At the DFT (LDA) level, Ga2AlN2P (Imm2) (remark: without LO-TO splitting) shows a maximum zone-center phonon frequency (no LO-TO splitting) of 679 cm^-1.